[PBEsol] polar Pca2₁ ZrO2 containing Y on 6.25% of cation sites together with compensating O-site vacancies on 1.56% of O sites, (111) film with εxx = εyy = +2% in the film plane, one quasirandom Zr30Y2O63 supercell, monodomain, index 1 for the long axis, index 3 for the polarization direction relative to fluorite (remark: not checked against measurements): stress-form piezoelectric constant (e33) = -1.32 C/m², stress-form piezoelectric constant (e31) = -1.97 C/m², stress-form piezoelectric constant (e32) = -1.94 C/m², stress-form piezoelectric constant (e15) = -0.30 C/m², stress-form piezoelectric constant (e24) = 0.82 C/m²
[scalar-relativistic r2SCAN] isolated neutral He–Ni atom pair, lowest-lying state found, rV(r)/(Z_1Z_2) in atomic units (remark: not checked against measurements): screening function χ at an internuclear separation of 0.6 Å = 0.0492, screening function χ at an internuclear separation of 0.7 Å = 0.0332, screening function χ at an internuclear separation of 0.8 Å = 0.0220, screening function χ at an internuclear separation of 0.9 Å = 0.0142, screening function χ at an internuclear separation of 1 Å = 0.00906, screening function χ at an internuclear separation of 1.1 Å = 0.00579
[transition-state theory on ωB97M-V//r2SCAN+rVV10] amorphous MoO3 with 4.1 OH per nm² (a model of molybdenum's native oxide), MoO2Cl2 adsorbed on a full inhibitor layer of butylphosphonic acid (bound by BuPO3H2 + OH* → PC4H10O3* + H2O; 3.4 per nm²), 1.46 nm² cell (remark: not checked against measurements; one patch of a glass that a learned potential made; with estimated vibrations): log10 k_des (k_des in s⁻¹) for desorption of the intact molecule at 250 °C = 11.3, log10 k_des (k_des in s⁻¹) for desorption of the intact molecule at 400 °C = 12.8
[r2SCAN ΔSCF on r2SCAN+rVV10 geometries] α-cristobalite SiO2(101) with 4.9 Q³ silanols/nm², O atom (in C7H12HfNO2; bonded to O and Hf) of the adsorbed product of the step O-Hf(C5H5)(NMe2)2* + H2O2 → O-Hf(C5H5)(NMe2)(OOH)* + HNMe2 (earlier: HfCp(NMe2)3 binds at O-H and loses NMe2 as HNMe2), θ = 0.61 nm⁻² (remark: its lab check passed, but had no case like this; the product may have lower forms; less sure, as electrons probably drifted into a level that the hole pulls down): O 1s BE (vs. E_vac of the adsorbate-free surface, one-point calibration to experiment) = 537.85 eV, oxygen 1s core-electron binding energy shift (ΔCEBE) from the same level in the substrate = -0.12 eV, O 1s core-level shift from the substrate line (final-state part only) = -0.78 eV
[LAK on r2SCAN geometries] low-density a-InGaZnO4 (ρ = 4.75 g/cm³), Ga atom (bonded to 5 O at 1.85 to 2.06 Å), quenched sample no. 7, free of defects (remark: such values missed their lab check; a learned potential made the glass): gallium-71 quadrupolar coupling C_Q = 8.3 MHz
[r²SCAN] amorphous In-Zn-O with In:Zn = 5:1, In atom (bonded to 6 O at 2.14 to 2.31 Å), quenched sample no. 2, free of defects (remark: such values missed their lab check, which had only other elements; a learned potential made the glass; the sign means little, as η is near 1): QCC C_Q for In-115 = -178 MHz, asymmetry parameter η of the electric field gradient tensor = 0.97
[PBEsol on rescaled r2SCAN geometries] rhodium aluminide (Pm-3m, No. 221), unsupported 3.13-nm-thick nanosheet with (100) faces, made, 21-atomic-layer slab with two Al-terminated surfaces: max. site magnetic moment = 0.12 Bohr magnetons, lowest site magnetic moment (largest moment taken as positive) = -0.12 Bohr magnetons, sum of local magnetic moments per 21-atom cell = 0.00 Bohr magnetons
[binary-encounter-Bethe (BEB) theory on Hartree-Fock orbitals with an ωB97M-V threshold] gaseous acac, name: the neutral radical of the acetylacetonato ligand (remark: not checked against measurements): 10 eV total electron ionisation (EI) cross-section = 0.0102 Å², 12 eV total electron ionisation (EI) cross-section = 0.116 Å², 15 eV total electron ionisation (EI) cross-section = 0.760 Å², 20 eV total electron ionisation (EI) cross-section = 3.02 Å², 30 eV total electron ionisation (EI) cross-section = 7.27 Å², 50 eV total electron ionisation (EI) cross-section = 11.4 Å²